1. amorphous MoO3 surface bearing 4.1 OH groups per square nanometer, a model of the native oxide on Mo metal, reaction MoOF4 → MoOF3* + F*, lateral cell area: 1.46 nm²: rev-vdW-DF2//r²SCAN+rVV10 (remark: not checked against measurements; one patch of a glass that a learned potential made) reaction energy (from the separated reactants to the adsorbed products) -0.55 eV
2. reaction Al(N(CH3)2)* → Al* + N(CH3)2* on Al-terminated θ-CuAl2(001): optB88-vdW//rev-vdW-DF2 (remark: this method puts whole depositions too far uphill) reaction energy (each species adsorbed separately) -0.03 eV
3. CHCO* → CHC* + O* on Ru(0001): r²SCAN+rVV10//rev-vdW-DF2 (remark: not checked against measurements) reaction energy (each species adsorbed separately) -0.98 eV
4. elementary step CHCHCHCCHC* + O* → CCHCHCCHC* + OH* on Rh(111): r²SCAN+rVV10//rev-vdW-DF2 (remark: not checked against measurements; the slab's lower magnetic state isn't used) reaction energy (each species adsorbed separately) -0.05 eV
5. amorphous WO3 with 4.1 OH per nm² (a model of tungsten's native oxide), reaction Ru(C6H6)(chd) → C12H13Ru* + H* (by C-H scission; Ru(C6H6)(chd) = (benzene)(1,3-cyclohexadiene)ruthenium), 1.46 nm² cell: HSE06-D3(BJ)//r²SCAN+rVV10 (remark: not checked against measurements; one patch of a glass that a learned potential made) reaction energy (from the separated reactants to the adsorbed products) -0.02 eV
6. TiBr4* + Al* -> TiBr3* + AlBr* step on the Al-terminated Al3Ti(110) slab: rev-vdW-DF2 (remark: this method puts whole depositions too far uphill; the program warned about an electronic state) reaction energy (each species adsorbed separately) -0.03 eV
7. PH2* → PH* + H* on Al/Ir-terminated IrAl(110): optB88-vdW//rev-vdW-DF2 (remark: not checked against measurements) reaction energy (each species adsorbed separately) -0.09 eV
8. *C2H6 → *C2H5 + *H on RuAl(100) (Al-terminated): r²SCAN+rVV10//rev-vdW-DF2 (remark: not checked against measurements) reaction energy (each species adsorbed separately) 0.27 eV
9. bare W(110), reaction Mo(C6H6)2 → C12H11Mo* + H* (by C-H scission) at a full inhibitor layer of aniline (bound by aniline → C6H6N* + ½ H2; 2.0 per nm²), less one molecule per cell,, 1.48 nm² cell: r²SCAN+rVV10 (remark: not checked against measurements; a structure isn't fully relaxed) reaction energy (from the separated reactants to the adsorbed products) -4.99 eV
10. reaction Sc(acac)2* + H* → Sc(acac)* + Hacac* on Al/Sc-terminated Al3Sc(111), Hacac: acetylacetone (enol), acac: acetylacetonate: optB88-vdW//rev-vdW-DF2 (remark: this method puts whole depositions too far uphill) reaction energy (each species adsorbed separately) 1.87 eV
11. a-SiO2 with an OH site density of 4.1 sites/nm², reaction [C2F3O2]* + HfCl4 → Cl* + [C2F3O2]HfCl3 at a full inhibitor layer of CF3COOH (bound by CF3COOH + OH* → C2O2F3* + H2O; 3.4 per nm²), lateral cell area: 1.45 nm²: r²SCAN+rVV10 (remark: not checked against measurements; one patch of a glass that a learned potential made; the slab has a lower form) reaction energy (from the separated reactants to the adsorbed products) -0.39 eV, reaction energy (from the separated reactants to the separated products) 0.27 eV
12. amorphous Si3N4 with 4.3 NH2 and 4.3 NH per nm², reaction hexyne → C6H10* (in which the surface's Si-N bond parts; hexyne = 3-hexyne), 1.16 nm² cell: optB88-vdW//r²SCAN+rVV10 (remark: not checked against measurements; its edge-sharing tetrahedra may be unusually reactive; one patch of a glass that a learned potential made; the reference surface relaxed to a lower form; the slab has a lower form; the surface rearranged as it relaxed) reaction energy (from the separated reactants to the adsorbed products, with the surface annealed) -1.80 eV
13. (2×1) Si(100) with H on every dimer atom, one each, etch step (*Si)2(*SiH)CH + H2O2(g) → (*Si)2CH(OH) + *SiH(OH) (H2O2 breaking the C-Si dimer bond; C in place of the reacting Si atom), lateral cell area of 1.18 nm²: RPBE//r²SCAN+rVV10 (remark: not checked against measurements) reaction energy (from the separated reactants to the product) -3.22 eV
14. wz-CoO(0001) with 5.7 bridging OH nm⁻², as a model of the native oxide on cobalt, reaction Ru(EtCp)2 → C14H17Ru* + H* (by C-H scission; Ru(EtCp)2 = bis(ethylcyclopentadienyl)ruthenium) at a full inhibitor layer of aniline (bound by aniline + OH* → C6H6N* + H2O; 3.6 per nm²), lateral cell area: 1.40 nm²: HSE06-D3(BJ)//r²SCAN+rVV10 (remark: not checked against measurements; other bonds change too) reaction energy (from the separated reactants to the adsorbed products) 0.46 eV
15. hydroxylated ZrO2(-111) in the monoclinic phase, with 4.5 bridging OH/nm², reaction [C4H8O]H* + Hf(NMe2)4 → [C4H8O]Hf(NMe2)3* + HNMe2 (Hf(NMe2)4 = tetrakis(dimethylamido)hafnium) at a full inhibitor layer of butanal (bound by butanal + H* → C4H9O*; 3.0 per nm²), less one molecule per cell,, lateral cell area: 1.33 nm²: ωB97M-V//r²SCAN+rVV10 (remark: not checked against measurements) reaction energy (from the separated reactants to the adsorbed products) -1.82 eV
16. CH3C(a) → CH3(a) + C(a), NbSi2(10-12), Si termination: rev-vdW-DF2 (remark: not checked against measurements) reaction energy (each species adsorbed separately) 0.34 eV
17. otherwise hydrogen-terminated Si(001) 2x1 surface, reaction I* + H* → HI(g) (recombinative desorption) at the two atoms of one dimer (Ge-I and Ge-H), 2.36 nm² slab cell: HSE06-D3(BJ)//r²SCAN+rVV10 with a CCSD(T) cluster correction (remark: not checked against measurements) reaction energy (to the separated products) 2.56 eV
18. BH* + * → B* + H* on Mo(321), with * a surface site: r²SCAN+rVV10//rev-vdW-DF2 (remark: not checked against measurements) reaction energy (each species adsorbed separately) -0.10 eV
19. the reaction CH3NH* → CH3N* + H* on Co(0001): optB88-vdW//rev-vdW-DF2 (remark: not checked against measurements) reaction energy (each species adsorbed separately) -0.63 eV
20. SiH2CH3* → CH3* + SiH2* on TiSi2(021) (C49, Si-term., a < c < b): r²SCAN+rVV10//rev-vdW-DF2 (remark: not checked against measurements) reaction energy (each species adsorbed separately) -0.15 eV
21. the reaction SiBrI3* → SiBrI2* + I* on Si-terminated TaSi2(10-12): optB88-vdW//rev-vdW-DF2 (remark: not checked against measurements; the surface itself rearranges) reaction energy (each species adsorbed separately) -1.62 eV
22. reaction RhCp(CO)* → Rh(Cp)* + CO* on Al/Rh-terminated RhAl(110): RPBE//rev-vdW-DF2 (remark: this method puts whole depositions too far uphill) reaction energy (each species adsorbed separately) -0.23 eV
23. clean (10-10) face of ZnO in the wurtzite structure, etch step HF(g) → F (on 1 Zn) + H (on 1 O) (HF splitting its H-F bond, starting over Zn and O), periodic slab with a lateral area of 1.34 nm²: HSE06-D3(BJ)//r²SCAN+rVV10 (remark: not checked against measurements) reaction energy (from the separated reactants to the product) -1.47 eV
24. CH2CN(ads) → CH2(ads) + CN(ads) on mixed-terminated (Ni/Si) NiSi(111): r²SCAN+rVV10//rev-vdW-DF2 (remark: not checked against measurements) reaction energy (each species adsorbed separately) 0.53 eV